Relaxed structures from a DFT study of an O vacancy holding one H in amorphous Al-Sn-Zn oxide (Al:Sn:Zn = 1:2:4)

They can include metastable forms and reference structures, such as a clean host or a free molecule. Learned potentials proposed many of the starting structures, and made any amorphous part.

A periodic cell (Al10HO94Sn20Zn40, charge +1), relaxed in r2SCAN:
165
Lattice="12.6498 0 0 0 12.6498 0 0 0 12.6498" pbc="T T T"
O 12.109 0.643 0.032
O 7.389 6.101 0.044
Zn 6.925 9.946 0.005
O 10.117 8.084 0.127
O 5.423 11.087 0.164
Zn 5.479 3.177 0.294
O 4.416 6.935 0.365
O 5.445 1.28 0.535
O 1.796 6.108 0.526
O 12.453 3.658 0.699
Al 3.716 10.911 0.704
O 9.854 5.029 0.807
O 2.983 9.293 0.791
Sn 9.909 10.113 0.794
O 7.429 3.516 0.929
O 1.374 11.423 1.044
Sn 0.842 9.524 1.205
Sn 3.438 5.373 1.324
O 10.168 2.132 1.584
Zn 10.225 6.847 1.636
O 8.117 9.37 1.566
O 1.969 1.221 1.722
Zn 11.262 0.368 1.787
Zn 8.264 2.081 1.844
Zn 6.871 5.351 1.779
Zn 4.55 8.099 1.917
O 11.584 9.528 1.914
O 9.816 11.762 1.928
O 5.153 4.417 1.994
Zn 1.193 2.969 2.109
Sn 10.945 3.994 2.185
Zn 5.2 0.597 2.327
O 3.826 11.659 2.369
O 11.62 5.861 2.614
O 7.156 0.917 2.842
O 2.613 4.127 2.792
O 5.616 9.34 2.841
O 3.38 6.876 2.924
Sn 1.865 12.124 2.916
O 6.439 6.727 3.02
Zn 8.476 12.188 3.134
Sn 7.424 8.464 3.215
O 1.339 9.803 3.196
O 12.574 12.61 3.24
O 9.142 7.215 3.278
O 12.309 3.037 3.368
Zn 4.425 3.387 3.445
O 9.425 4.113 3.61
Zn 11.952 9.913 3.766
O 4.669 1.621 4.006
Zn 2.407 8.247 4.044
Zn 4.568 10.555 3.971
Zn 2.855 5.448 4.237
Zn 12.518 6.385 4.162
O 10.287 1.121 4.434
Sn 12.292 1.455 4.611
Sn 9.366 5.808 4.749
Zn 5.808 6.044 4.708
Zn 6.445 1.046 4.812
O 12.025 8.208 4.763
O 10.425 10.427 4.762
O 2.507 12.048 4.829
Zn 9.183 2.621 4.899
O 7.87 9.514 4.856
O 5.641 11.814 4.91
O 1.605 6.639 4.993
O 4.491 4.638 5.1
O 8.206 12.374 5.053
Zn 3.244 1.173 5.228
O 1.497 2.028 5.163
O 3.53 9.332 5.231
H 0.074 8.47 5.384
O 7.527 5.336 5.514
O 11.256 5.705 5.59
Sn 10.096 12.124 5.75
Al 9.532 9.243 5.824
O 7.486 2.341 5.922
O 6.034 7.482 5.974
O 9.072 7.459 6.029
O 12.126 12.518 5.98
Zn 2.225 10.55 6.071
Sn 7.025 11.043 6.113
O 9.563 3.904 6.401
O 12.014 2.449 6.5
Zn 4.697 8.664 6.638
Al 1.363 2.843 6.753
O 3.224 2.798 6.849
Al 4.258 4.243 6.843
Zn 1.68 6.199 6.896
Al 7.484 7.09 6.862
O 8.89 10.626 6.9
Zn 11.359 7.193 7.022
O 0.746 4.471 7.115
Sn 7.676 3.983 7.183
Sn 11.357 4.288 7.192
O 10.83 9.028 7.201
O 6.602 0.059 7.435
O 9.978 0.623 7.408
O 5.754 10.225 7.449
Zn 8.123 1.139 7.544
O 3.411 5.61 7.499
Sn 0.298 9.544 7.713
Sn 11.996 0.796 7.821
O 5.698 3.866 7.899
O 0.569 7.366 7.966
O 7.684 5.764 8.054
O 2.325 10.169 8.125
O 7.803 8.31 8.234
O 1.161 1.808 8.257
O 10.739 5.868 8.3
O 3.648 0.039 8.412
O 0.057 11.68 8.441
O 4.785 8.078 8.533
Zn 3.333 1.871 8.627
Zn 9.542 9.574 8.63
O 8.394 2.69 8.74
Sn 5.443 11.878 8.861
Zn 9.051 6.724 9.035
O 11.244 3.376 9.101
Zn 3.907 6.455 9.128
Zn 2.074 11.835 9.156
Zn 3.272 9.137 9.421
Sn 6.329 9.113 9.362
O 7.275 10.94 9.596
O 10.059 11.153 9.636
Al 5.485 4.081 9.733
Zn 1.002 6.44 9.699
O 12.422 9.481 9.719
O 11.424 0.997 9.812
Al 9.875 2.082 9.799
Zn 0.39 2.781 9.884
O 3.937 3.197 9.854
O 4.732 10.338 10
O 9.818 8.23 10.114
Zn 10.87 5.059 10.156
O 5.231 5.697 10.225
O 2.59 7.496 10.231
O 8.745 0.745 10.433
Zn 7.153 1.755 10.417
Sn 11.882 11.479 10.359
O 5.681 0.495 10.456
O 1.364 4.546 10.471
Al 8.628 11.636 10.505
O 9.102 5.676 10.707
O 1.116 11.939 10.838
O 6.66 3.5 10.966
O 12.085 6.369 10.97
Al 2.725 3.553 11.101
O 6.795 8.418 11.237
Sn 11.544 8.366 11.202
O 1.704 2.103 11.269
O 9.85 3.067 11.318
Zn 8.573 7.483 11.645
Zn 5.804 6.698 11.714
Al 5.073 0.029 12.038
O 11.388 10.366 12.01
Sn 8.451 4.415 12.086
O 8.566 10.869 12.082
Zn 2.577 7.634 12.17
O 3.354 12.301 12.239
Zn 0.385 5.207 12.312
O 0.624 8.386 12.303
Sn 1.481 0.483 12.452
Zn 11.217 2.314 12.457
O 3.684 3.962 12.49

A periodic cell (Al10HO94Sn20Zn40, charge +1), relaxed in HSE06:
165
Lattice="12.6498 0 0 0 12.6498 0 0 0 12.6498" pbc="T T T"
O 7.395 6.096 0.033
Zn 6.921 9.962 0.002
O 12.118 0.658 0.053
O 10.125 8.095 0.134
O 5.402 11.089 0.164
Zn 5.477 3.176 0.271
O 4.423 6.93 0.361
O 5.43 1.278 0.524
O 1.809 6.113 0.524
O 12.439 3.67 0.71
Al 3.692 10.926 0.702
O 9.841 5.016 0.826
O 2.983 9.299 0.787
Sn 9.909 10.119 0.785
O 7.426 3.514 0.909
O 1.395 11.419 1.041
Sn 0.846 9.534 1.208
Sn 3.445 5.377 1.313
O 10.163 2.141 1.603
Zn 10.227 6.836 1.639
O 8.125 9.377 1.571
O 1.961 1.212 1.715
Zn 11.257 0.37 1.799
Zn 8.252 2.077 1.821
Zn 6.86 5.364 1.764
Zn 4.522 8.118 1.899
O 11.592 9.563 1.894
O 9.81 11.757 1.92
O 5.151 4.425 1.98
Zn 1.188 2.967 2.109
Sn 10.943 3.993 2.199
Zn 5.198 0.597 2.317
O 3.817 11.66 2.368
O 11.626 5.849 2.614
O 7.159 0.904 2.829
O 2.619 4.132 2.771
O 5.625 9.322 2.835
O 3.382 6.877 2.911
Sn 1.862 12.131 2.905
O 6.485 6.719 3.045
Zn 8.461 12.163 3.129
Sn 7.433 8.466 3.21
O 1.337 9.786 3.181
O 12.587 12.624 3.245
O 9.155 7.227 3.288
O 12.301 3.019 3.369
Zn 4.429 3.403 3.443
O 9.447 4.128 3.634
Zn 11.933 9.888 3.758
O 4.672 1.63 3.997
Zn 4.585 10.55 3.961
Zn 2.406 8.238 4.051
Zn 2.859 5.45 4.216
Zn 12.498 6.372 4.181
O 10.297 1.12 4.45
Sn 12.292 1.451 4.62
Sn 9.358 5.826 4.747
Zn 5.835 6.033 4.723
Zn 6.453 1.044 4.798
O 12.028 8.202 4.767
O 7.862 9.512 4.849
O 10.421 10.425 4.773
O 2.496 12.057 4.808
Zn 9.199 2.63 4.917
O 5.659 11.805 4.909
O 1.602 6.623 4.985
O 4.489 4.644 5.102
O 8.218 12.366 5.051
Zn 3.233 1.184 5.203
O 1.485 2.031 5.173
O 3.533 9.335 5.229
H 0.068 8.47 5.389
O 7.551 5.311 5.518
O 11.224 5.698 5.603
Sn 10.101 12.121 5.743
Al 9.52 9.244 5.831
O 7.485 2.342 5.927
O 6.04 7.461 5.996
O 9.058 7.462 6.028
O 12.121 12.523 5.982
Zn 2.225 10.554 6.062
Sn 7.035 11.049 6.116
O 9.565 3.869 6.444
O 12.007 2.442 6.512
Zn 4.722 8.673 6.632
Al 1.349 2.839 6.76
O 3.212 2.809 6.848
Al 4.251 4.249 6.844
Zn 1.669 6.185 6.889
Al 7.488 7.09 6.88
O 8.884 10.625 6.893
Zn 11.358 7.191 7.034
O 0.723 4.463 7.112
Sn 7.679 3.975 7.189
Sn 11.346 4.279 7.206
O 10.817 9.021 7.2
O 6.61 0.046 7.444
O 9.981 0.599 7.399
O 5.775 10.227 7.447
Zn 8.132 1.137 7.532
O 3.403 5.609 7.502
Sn 0.3 9.54 7.709
Sn 11.985 0.793 7.82
O 5.697 3.869 7.894
O 7.691 5.751 8.049
O 0.569 7.362 7.963
O 2.318 10.178 8.129
O 1.152 1.801 8.254
O 10.74 5.86 8.301
O 7.804 8.299 8.253
O 3.665 0.042 8.44
O 0.049 11.685 8.438
O 4.799 8.093 8.536
Zn 3.342 1.877 8.612
Zn 9.548 9.568 8.634
O 8.385 2.677 8.744
Sn 5.455 11.877 8.864
Zn 9.051 6.711 9.042
O 11.243 3.381 9.115
Zn 3.925 6.467 9.12
Zn 2.068 11.844 9.153
Zn 3.285 9.145 9.408
Sn 6.337 9.12 9.362
O 7.282 10.935 9.598
O 10.058 11.15 9.64
Al 5.483 4.081 9.731
Zn 1.006 6.461 9.711
O 12.414 9.479 9.712
O 11.412 0.992 9.797
Al 9.871 2.08 9.807
Zn 0.401 2.785 9.873
O 3.936 3.198 9.855
O 4.751 10.341 9.988
O 9.83 8.223 10.124
Zn 10.879 5.075 10.158
O 5.237 5.695 10.217
O 2.602 7.504 10.228
Sn 11.88 11.469 10.339
O 8.747 0.741 10.441
Zn 7.155 1.753 10.416
O 5.692 0.48 10.46
O 1.363 4.543 10.479
Al 8.631 11.637 10.507
O 9.109 5.671 10.719
O 1.092 11.955 10.837
O 6.656 3.5 10.959
O 12.091 6.388 10.978
Al 2.724 3.551 11.1
O 6.798 8.424 11.228
Sn 11.543 8.377 11.209
O 1.705 2.104 11.276
O 9.834 3.058 11.328
Zn 8.581 7.486 11.648
Zn 5.809 6.702 11.704
Al 5.061 0.026 12.033
O 11.37 10.369 11.989
Sn 8.456 4.415 12.09
O 8.566 10.874 12.085
Zn 2.574 7.639 12.168
O 3.341 12.307 12.229
Zn 0.397 5.209 12.32
O 0.615 8.405 12.314
Sn 1.472 0.488 12.449
Zn 11.203 2.319 12.481
O 3.68 3.97 12.485

A periodic cell (Al10HO94Sn20Zn40, charge +1), relaxed in r2SCAN:
165
Lattice="12.6498 0 0 0 12.6498 0 0 0 12.6498" pbc="T T T"
O 12.101 0.633 0.11
O 7.386 6.062 0.059
O 10.122 8.099 0.102
O 5.415 11.09 0.143
Zn 5.529 3.165 0.298
O 4.388 6.92 0.335
O 5.439 1.273 0.513
O 1.8 6.071 0.564
O 12.422 3.696 0.711
Al 3.725 10.913 0.719
O 9.857 5.058 0.801
O 2.966 9.309 0.777
Sn 9.897 10.125 0.803
O 7.49 3.441 0.968
O 1.359 11.438 1.134
Sn 0.827 9.521 1.225
Sn 3.474 5.348 1.33
O 8.068 9.326 1.452
Zn 10.212 6.895 1.609
O 2.007 1.312 1.665
O 10.17 2.136 1.652
Zn 8.256 1.89 1.839
Zn 6.917 5.309 1.814
Zn 11.176 0.325 1.865
Zn 4.435 8.114 1.857
O 11.566 9.527 1.931
Zn 1.177 3.047 2.046
O 5.19 4.383 1.991
O 9.71 11.739 1.985
Sn 10.902 4.041 2.205
Zn 5.226 0.577 2.303
O 3.823 11.693 2.374
O 11.511 5.93 2.703
O 5.511 9.344 2.744
O 7.155 0.694 2.808
O 2.643 4.095 2.79
O 3.421 6.805 2.936
Sn 1.904 12.312 2.892
O 6.409 6.712 3.006
Sn 7.334 8.485 3.116
O 12.62 0.131 3.244
O 9.056 7.274 3.184
O 1.298 9.511 3.205
Zn 8.193 11.69 3.191
O 12.344 3.197 3.381
Zn 4.457 3.386 3.461
O 9.405 4.17 3.642
Zn 12.06 9.566 3.828
O 4.677 1.61 4
Zn 2.466 8.162 4.05
Zn 4.613 10.567 3.969
Zn 2.799 5.401 4.231
Zn 12.418 6.514 4.248
O 7.767 10.022 4.299
O 10.368 1.188 4.521
Sn 12.332 1.621 4.58
Sn 9.412 5.952 4.666
Zn 5.838 6.07 4.725
Zn 6.464 1.025 4.786
O 10.678 10.519 4.771
O 2.438 12.057 4.816
Zn 9.167 2.666 4.894
O 1.548 6.622 4.981
O 11.484 8.113 4.976
O 5.591 11.832 5.002
O 4.514 4.658 5.109
O 8.196 12.499 5.143
O 1.547 2.074 5.177
O 3.56 9.312 5.215
Zn 3.288 1.147 5.267
O 7.618 5.417 5.534
O 11.214 5.584 5.605
Sn 10.072 12.133 5.684
Al 10.107 9.111 5.785
O 7.444 2.398 5.899
O 6.155 7.622 5.868
O 9.069 7.603 5.941
H 0.189 11.797 5.883
Zn 2.152 10.428 5.96
O 12.238 12.562 5.976
Sn 7.088 11.02 6.077
O 12.07 2.413 6.539
O 9.587 3.717 6.533
Zn 4.737 8.682 6.624
O 8.988 10.454 6.699
Al 1.409 2.842 6.795
Al 4.298 4.229 6.847
Al 7.558 7.139 6.816
O 3.268 2.779 6.876
Zn 1.726 6.168 6.875
Zn 11.548 7.16 6.965
O 0.759 4.463 7.147
Sn 7.707 4.011 7.192
Sn 11.357 4.266 7.217
O 10.05 0.545 7.385
O 11.01 9.031 7.377
O 5.824 10.204 7.434
O 6.695 0.025 7.458
Zn 8.179 1.175 7.461
O 3.444 5.596 7.497
Sn 0.39 9.527 7.752
Sn 12.007 0.838 7.912
O 5.733 3.881 7.916
O 7.733 5.806 8.032
O 0.678 7.391 7.954
O 7.851 8.316 8.232
O 2.349 10.132 8.201
O 1.193 1.814 8.303
O 10.813 5.895 8.294
O 3.678 0.014 8.399
O 0.072 11.695 8.421
O 4.818 8.056 8.497
Zn 9.51 9.58 8.574
Zn 3.387 1.841 8.655
O 8.384 2.647 8.775
Sn 5.49 11.858 8.836
Zn 9.11 6.734 9.025
O 11.265 3.358 9.13
Zn 3.94 6.444 9.127
Zn 2.11 11.817 9.173
Sn 6.362 9.088 9.343
Zn 3.32 9.108 9.463
O 7.314 10.913 9.583
O 10.072 11.136 9.603
Zn 1.031 6.445 9.703
Al 5.51 4.072 9.752
O 12.502 9.486 9.76
O 11.406 0.977 9.862
Al 9.862 2.067 9.854
Zn 0.422 2.84 9.909
O 3.962 3.185 9.867
O 4.78 10.318 9.984
O 9.84 8.234 10.107
Zn 10.873 5.064 10.163
O 5.263 5.692 10.224
O 2.627 7.468 10.246
Sn 11.887 11.447 10.35
O 5.676 0.482 10.435
Zn 7.153 1.735 10.374
O 8.755 0.731 10.479
O 1.405 4.561 10.479
Al 8.654 11.626 10.494
O 9.099 5.654 10.703
O 1.107 11.957 10.834
O 6.675 3.48 10.989
O 12.106 6.371 10.956
Al 2.753 3.549 11.114
O 6.808 8.39 11.216
Sn 11.553 8.371 11.203
O 1.7 2.121 11.294
O 9.869 3.06 11.354
Zn 8.582 7.467 11.635
Zn 5.815 6.685 11.729
Al 5.056 0.027 12.018
O 11.399 10.373 12.02
Sn 8.453 4.39 12.105
O 8.584 10.872 12.065
Zn 2.546 7.601 12.182
O 3.332 12.292 12.248
Zn 0.388 5.219 12.307
O 0.618 8.365 12.329
Sn 1.458 0.483 12.452
Zn 11.206 2.294 12.521
O 3.721 3.957 12.491
Zn 6.918 9.954 12.582

A periodic cell (Al10HO94Sn20Zn40, charge +1), relaxed in HSE06:
165
Lattice="12.6498 0 0 0 12.6498 0 0 0 12.6498" pbc="T T T"
O 7.39 6.055 0.045
O 12.112 0.648 0.126
O 10.134 8.107 0.11
O 5.395 11.088 0.141
Zn 5.524 3.161 0.281
O 4.399 6.916 0.336
O 5.424 1.267 0.502
O 1.816 6.08 0.563
O 12.409 3.71 0.718
Al 3.706 10.924 0.723
O 9.839 5.043 0.821
O 2.964 9.315 0.782
Sn 9.898 10.132 0.787
O 7.486 3.436 0.944
O 1.373 11.433 1.146
Sn 0.834 9.523 1.236
Sn 3.481 5.352 1.321
O 8.078 9.326 1.446
O 2 1.314 1.648
Zn 10.211 6.883 1.613
O 10.169 2.146 1.67
Zn 8.252 1.893 1.819
Zn 6.904 5.324 1.796
Zn 11.177 0.325 1.872
Zn 4.426 8.119 1.852
O 11.571 9.57 1.904
Zn 1.169 3.053 2.045
O 5.189 4.389 1.978
O 9.71 11.733 1.972
Sn 10.903 4.045 2.217
Zn 5.234 0.575 2.296
O 3.818 11.7 2.373
O 11.534 5.921 2.685
O 5.527 9.33 2.738
O 7.16 0.694 2.805
O 2.649 4.099 2.769
O 3.432 6.797 2.929
Sn 1.908 12.344 2.875
O 6.447 6.715 3.024
Sn 7.35 8.488 3.103
O 12.634 0.152 3.247
O 9.067 7.277 3.198
O 1.269 9.44 3.198
Zn 8.198 11.686 3.189
O 12.335 3.181 3.381
Zn 4.463 3.4 3.458
O 9.429 4.188 3.662
Zn 12.024 9.545 3.808
O 4.681 1.619 3.995
Zn 4.628 10.559 3.959
Zn 2.463 8.139 4.058
Zn 2.802 5.396 4.214
Zn 12.399 6.503 4.26
O 7.765 10.007 4.3
O 10.375 1.186 4.54
Sn 12.328 1.62 4.589
Sn 9.403 5.963 4.679
Zn 5.859 6.063 4.735
Zn 6.472 1.021 4.779
O 10.679 10.523 4.787
O 2.429 12.072 4.786
Zn 9.185 2.68 4.912
O 1.543 6.596 4.976
O 11.456 8.105 4.971
O 5.614 11.819 4.995
O 4.512 4.66 5.112
O 8.208 12.487 5.141
Zn 3.277 1.163 5.247
O 1.532 2.077 5.187
O 3.559 9.311 5.209
O 7.634 5.399 5.542
O 11.19 5.581 5.618
Sn 10.074 12.131 5.687
Al 10.099 9.113 5.791
O 7.452 2.399 5.907
O 6.151 7.593 5.899
Zn 2.148 10.433 5.936
H 0.169 11.794 5.9
O 9.062 7.6 5.954
O 12.232 12.565 5.98
Sn 7.099 11.022 6.076
O 12.058 2.408 6.547
O 9.587 3.705 6.564
Zn 4.755 8.692 6.621
O 8.983 10.453 6.694
Al 1.394 2.839 6.802
Al 4.29 4.234 6.848
Al 7.559 7.133 6.834
O 3.256 2.787 6.876
Zn 1.714 6.156 6.872
Zn 11.534 7.163 6.974
O 0.739 4.454 7.149
Sn 7.707 4.002 7.198
Sn 11.348 4.262 7.229
O 10.052 0.53 7.379
O 11.011 9.033 7.374
O 5.847 10.206 7.428
O 6.701 0.011 7.461
Zn 8.183 1.171 7.462
O 3.434 5.593 7.5
Sn 0.394 9.524 7.743
Sn 11.996 0.839 7.912
O 5.731 3.881 7.911
O 0.676 7.394 7.946
O 7.736 5.791 8.031
O 2.334 10.13 8.221
O 1.181 1.809 8.299
O 10.813 5.889 8.295
O 7.853 8.302 8.251
O 3.695 0.014 8.426
O 0.064 11.704 8.417
O 4.83 8.072 8.505
Zn 3.393 1.846 8.642
Zn 9.518 9.572 8.579
O 8.379 2.64 8.775
Sn 5.502 11.856 8.837
Zn 9.107 6.721 9.034
O 11.265 3.369 9.143
Zn 3.958 6.453 9.118
Zn 2.105 11.82 9.171
Sn 6.371 9.095 9.34
Zn 3.333 9.114 9.46
O 7.32 10.909 9.582
O 10.07 11.137 9.602
Al 5.508 4.071 9.749
Zn 1.036 6.47 9.714
O 12.489 9.485 9.748
O 11.393 0.976 9.846
Al 9.857 2.068 9.859
Zn 0.434 2.848 9.897
O 3.962 3.184 9.868
O 4.801 10.322 9.971
O 9.852 8.226 10.117
Zn 10.885 5.084 10.164
O 5.268 5.688 10.216
O 2.64 7.472 10.248
Sn 11.884 11.435 10.326
O 5.684 0.465 10.439
Zn 7.152 1.73 10.388
O 8.754 0.728 10.479
O 1.405 4.559 10.488
Al 8.656 11.627 10.492
O 9.11 5.649 10.717
O 1.082 11.969 10.833
O 6.672 3.48 10.981
O 12.116 6.392 10.964
Al 2.752 3.547 11.115
O 6.811 8.395 11.205
Sn 11.553 8.383 11.209
O 1.704 2.118 11.296
O 9.851 3.048 11.364
Zn 8.592 7.47 11.639
Zn 5.819 6.688 11.718
Al 5.041 0.02 12.013
O 11.374 10.377 11.991
Sn 8.458 4.388 12.107
O 8.58 10.879 12.064
Zn 2.547 7.609 12.183
O 3.316 12.292 12.242
Zn 0.402 5.227 12.316
O 0.613 8.394 12.334
Sn 1.448 0.485 12.444
Zn 11.196 2.301 12.542
O 3.715 3.963 12.488
Zn 6.913 9.965 12.575

A periodic cell (Al10HO94Sn20Zn40, charge +1), relaxed in r2SCAN:
165
Lattice="12.6498 0 0 0 12.6498 0 0 0 12.6498" pbc="T T T"
O 7.38 6.034 0.062
O 10.066 8.058 0.12
O 5.394 11.045 0.093
Zn 5.506 3.144 0.325
O 4.367 6.896 0.319
O 1.813 6.016 0.498
O 5.448 1.256 0.552
Al 3.697 10.894 0.645
O 12.414 3.645 0.706
O 2.934 9.289 0.722
O 9.863 5.02 0.813
Sn 9.852 10.102 0.849
O 7.477 3.419 0.956
O 1.328 11.401 1.019
Sn 0.769 9.496 1.218
Sn 3.464 5.33 1.333
O 8.047 9.269 1.458
O 1.96 1.305 1.581
O 10.148 2.112 1.594
Zn 10.193 6.853 1.631
Zn 11.119 0.331 1.821
Zn 8.233 1.868 1.843
Zn 6.9 5.254 1.812
Zn 4.372 8.127 1.812
O 5.16 4.349 2.024
O 11.514 9.474 1.96
O 9.659 11.74 1.982
Zn 1.164 3.026 2.092
Sn 10.913 3.99 2.22
Zn 5.2 0.575 2.339
O 3.816 11.671 2.289
O 11.519 5.897 2.709
O 5.52 9.287 2.699
O 7.147 0.692 2.85
O 2.611 4.115 2.812
Sn 1.844 12.275 2.761
O 3.376 6.845 2.92
O 6.435 6.659 3.006
O 12.564 0.122 3.125
Sn 7.33 8.439 3.137
O 9.085 7.264 3.238
O 1.267 9.501 3.171
Zn 8.194 11.689 3.247
O 12.326 3.103 3.393
Zn 4.388 3.353 3.506
O 9.393 4.138 3.625
Zn 12.058 9.652 3.835
Zn 4.661 10.572 3.837
O 4.635 1.574 4.028
Zn 2.471 8.26 4.1
Zn 2.802 5.461 4.228
Zn 12.435 6.563 4.216
O 7.752 9.988 4.307
O 10.349 1.185 4.467
Sn 12.36 1.492 4.612
O 2.317 11.992 4.595
Sn 9.434 5.892 4.677
Zn 5.86 6.031 4.719
O 10.571 10.497 4.691
Zn 6.436 1.009 4.806
Zn 9.175 2.636 4.897
O 1.556 6.688 4.996
O 5.625 11.774 4.956
O 4.497 4.68 5.117
O 11.599 8.177 5.055
O 1.581 2.029 5.183
O 3.608 9.392 5.238
O 8.217 12.468 5.203
Zn 3.268 0.959 5.316
O 7.632 5.426 5.547
O 11.261 5.582 5.567
Sn 10.147 12.151 5.665
O 6.246 7.63 5.809
Al 10.126 9.132 5.783
O 7.442 2.389 5.9
O 9.179 7.57 6
O 12.194 12.51 5.961
Sn 7.106 10.985 6.085
Zn 2.995 11.009 6.156
O 12.076 2.437 6.525
O 9.582 3.775 6.489
Zn 4.8 8.623 6.555
H 3.495 12.549 6.64
O 9.001 10.39 6.731
Al 1.395 2.831 6.779
Al 7.614 7.111 6.803
Al 4.275 4.288 6.866
Zn 1.706 6.178 6.87
Zn 11.548 7.176 6.907
O 3.215 2.894 6.97
Sn 7.707 3.993 7.198
Sn 11.368 4.264 7.192
O 0.767 4.474 7.173
O 10.011 0.52 7.412
Zn 8.16 1.137 7.436
O 11.121 9.15 7.384
O 5.812 10.196 7.428
O 6.646 0.018 7.469
O 3.449 5.695 7.474
Sn 12.019 0.729 7.797
O 5.727 3.918 7.912
O 2.216 10.119 7.926
O 7.763 5.791 8.037
O 0.669 7.465 7.953
Sn 0.297 9.499 8.101
O 7.854 8.293 8.226
O 1.18 1.723 8.258
O 10.857 5.921 8.265
O 4.798 8.041 8.439
O 0.042 11.574 8.475
Zn 3.386 1.853 8.609
Zn 9.484 9.616 8.587
O 8.393 2.634 8.745
O 3.694 0.032 8.873
Sn 5.532 11.857 8.913
Zn 9.141 6.725 9.021
O 11.254 3.371 9.109
Zn 3.913 6.458 9.148
Zn 2.02 11.873 9.125
Sn 6.35 9.046 9.317
Zn 3.301 9.136 9.295
O 7.335 10.862 9.575
Zn 1.026 6.417 9.722
O 10.094 11.116 9.69
O 11.454 0.974 9.781
Al 9.897 2.06 9.793
Zn 0.418 2.795 9.834
Al 5.513 4.08 9.752
O 3.989 3.173 9.88
O 4.75 10.262 9.932
O 12.556 9.492 10.01
Zn 10.868 5.041 10.146
O 9.863 8.242 10.081
O 5.237 5.7 10.225
O 2.578 7.55 10.192
Zn 7.222 1.763 10.393
O 1.412 4.552 10.436
O 5.848 0.423 10.52
O 8.809 0.721 10.461
Al 8.637 11.62 10.522
Sn 11.828 11.576 10.537
O 9.11 5.662 10.711
O 1.11 11.926 10.823
O 6.703 3.502 10.97
O 12.092 6.341 10.952
Al 2.757 3.546 11.096
O 1.681 2.128 11.244
O 6.794 8.364 11.196
O 9.874 3.056 11.309
Sn 11.504 8.325 11.287
Zn 8.551 7.444 11.627
Zn 5.81 6.66 11.744
Al 5.082 0.024 12.043
Sn 8.462 4.374 12.101
O 11.376 10.35 12.114
O 8.553 10.857 12.088
Zn 2.52 7.59 12.153
O 3.343 12.31 12.212
Zn 0.367 5.17 12.302
Sn 1.465 0.495 12.388
O 0.55 8.243 12.416
Zn 11.197 2.272 12.487
O 3.714 3.926 12.496
O 12.037 0.54 12.575
Zn 6.899 9.916 12.594
